Computed values

DFT-PBEsol gives Mg$_{6}$GeO$_{8}$ in Fm-3m, #225 a formation energy of -2.65 eV/atom.

DFT-r2SCAN gives the neutral oxygen self-interstitial in OsBaTeO$_{6}$ in P312, #149 (27-atom cell) a largest shift of a host atom of 0.995 Å.

PBEsol+SOC predicts that PuH$_{3}$ in P-3m1, #164 has a density of states within about 0.4 eV of the Fermi level of 1.046 states/eV per atom, a largest spin moment on one atom of 4.370 μB and a largest orbital moment on one atom, in size of 2.589 μB.

DFT-PBEsol gives a (1 0 0)-oriented surface of GaRb$_{4}$I$_{5}$ in I4, #79 (16.9 Å film) an ionization energy of 4.91 eV.